Within vdW-DF2, tetragonal MgCdSeS (#109) (remark: doubtful: the gap is so narrow that the bands may be inverted) is found to have a hole mass (harmonic mean over directions) of 0.548 m_e.
Within PET-OMat-S (machine-learned potential), monoclinic SnSi₄Ge₂C (#8) ((001) biaxial strain, ε = -4.5%) (remark: without LO-TO splitting) is found to have a highest zone-center phonon of 738 cm⁻¹.
monoclinic Ta₂VCo₂Mo (#12) was studied in r2SCAN+rVV10, where its volume equals 14 Å³ per atom.
Within SevenNet-0 (machine-learned potential), ScTiMn4 (F-43m) is found to have a longitudinal speed of sound in a polycrystal of 5.980 km/s, a transverse speed of sound in a polycrystal of 2.369 km/s and an elastic Debye temperature of 336.7 K.
CuPt-ordered Ga₀.₅Al₀.₅As (#160) ((0001) biaxial strain, ε = +1.5%) was studied in PBEsol on HSE06 bands with spin–orbit coupling (remark: doubtful), where its electron mobility at 300 K (mean over directions) equals 3935 cm²/(V s), its electron mobility at 300 K (in the strained plane, on average) equals 4419 cm²/(V s), its electron mobility at 300 K (normal to the strained plane) equals 2967 cm²/(V s), its hole mobility at 300 K (mean over directions) equals 348.7 cm²/(V s), its hole mobility at 300 K (in the strained plane, on average) equals 162.7 cm²/(V s) and its hole mobility at 300 K (normal to the strained plane) equals 720.7 cm²/(V s).
Within LDA, tetragonal ZrNbSn (#139) is found to have a formation energy of -0.5 eV per atom.
Pb3ZnSTe3 (R3m) (on the lattice of Hg3ZnSTe3) was studied in r2SCAN, where its density of states within about 0.2 eV of the Fermi level equals 0.139 states/eV per atom.
Within PET-MAD-S 1.6 (machine-learned potential), orthorhombic K₄Be₄AsP₃ (#44) is found to have a shear modulus (Hill average) of 38.07 GPa, a Young's modulus (Hill average) of 90.37 GPa, a Poisson's ratio (Hill average) of 0.187, a longitudinal speed of sound in a polycrystal of 6.483 km/s, a transverse speed of sound in a polycrystal of 4.023 km/s and an elastic Debye temperature of 477.2 K.
Within PBEsol, CsBiTe2 (R3m) is found to have a volume of 40 Å³ per atom.
trigonal SrLa (#164) (in the CaLa lattice) was studied in HSE06, where its calculated band gap equals 0.0 eV.
tetragonal Ti₂Pt₂InSb (#122) was studied in PBEsol, where its bulk modulus equals 148 GPa.
Within PBEsol, Hf3Mo (Immm) is found to have a density of states within about 0.2 eV of the Fermi level of 0.955 states/eV per atom, a mean Fermi velocity of 3.704 10⁵ m/s, a shear modulus (Hill average) of 59.25 GPa, a Young's modulus (Hill average) of 154.2 GPa, a Poisson's ratio (Hill average) of 0.301 and a longitudinal speed of sound in a polycrystal of 3.961 km/s.
cubic NiSn₂ (#225) was studied in PET-OMat-S (machine-learned potential), where its formation energy equals -0.2 eV per atom.
rhombohedral Ge₄SF₆ (#146) (at 6 gigapascals) was studied in r2SCAN+D3(BJ), where its calculated smallest direct gap equals 3.079 eV.
rhombohedral NaYSeTe (#160) (in the NaBiSeTe lattice) was studied in revPBE0, where its calculated band gap equals 2.9 eV.
Within LDA+U, cubic Ti₄O (#221) is found to have a volume of 15 Å³ per atom.